According to PET-OMAD-S (machine-learned potential), RuCuAl (space group I4mm) (remark: without LO-TO splitting) has a highest zone-center phonon of 310 cm⁻¹.
At the MACE-MPA-0 (machine-learned potential) level, CoNi3SiV3 (space group Pm) (remark: without LO-TO splitting) shows a highest zone-center phonon of 319 cm⁻¹.
At the MACE-MPA-0 (machine-learned potential) level, PbSnNb2O6 (space group P4/mmm) (remark: without LO-TO splitting) shows a highest zone-center phonon of 472 cm⁻¹.
At the MACE-MPA-0+D3(BJ) (machine-learned potential) level, V2Mo2O11 (space group R-3m) (remark: without LO-TO splitting) shows a highest zone-center phonon of 941 cm⁻¹.
According to MACE-MPA-0+D3(BJ) (machine-learned potential), B3N2P (space group Amm2) (remark: without LO-TO splitting) has a highest zone-center phonon of 1555 cm⁻¹.
According to DFT-PBEsol, InSnTe2 (space group P4/mmm) (under biaxial strain of -0.5% in the (001) plane) (remark: without LO-TO splitting) has a highest zone-center phonon of 101 cm⁻¹.
At the DFT-PBE level, ScGaAlN3 (space group Imm2) (remark: without LO-TO splitting) shows a highest zone-center phonon of 617 cm⁻¹.
According to AM05, B2 MgAg (remark: without LO-TO splitting) has a highest zone-center phonon of 227 cm⁻¹.
According to PET-OMat-S (machine-learned potential), MgCoO2 (space group P3m1) (remark: not the ground state; without LO-TO splitting) has a highest zone-center phonon of 511 cm⁻¹.
At the MACE-MPA-0 (machine-learned potential) level, LaAl6 (space group Pm-3m) (remark: without LO-TO splitting) shows a highest zone-center phonon of 466 cm⁻¹.
According to PET-OMat-S (machine-learned potential), ordered In0.5Ga0.5As0.5Sb0.5 (space group R3m) (2 GPa) (remark: without LO-TO splitting) has a highest zone-center phonon of 241 cm⁻¹.
At the DFT-PBEsol level, cubic Laves phase HfNi2 (remark: without LO-TO splitting) shows a highest zone-center phonon of 371 cm⁻¹.